compound & space group & functional & refractive index at 589 nm (at 34° from a) & refractive index at 589 nm (at 31° from c) & refractive index at 589 nm (at 56° from a) \\
\hline
C30H24Cl2CuN4O2 & P-1, #2 & r²SCAN+rVV10 shifted to the HSE06 gap & 1.73 & 1.93 & 2.03 \\